Q: What does r²SCAN give for YTc2 (Pnnm, No. 58) (treated as non-magnetic)?
A: The B0 is 156 GPa.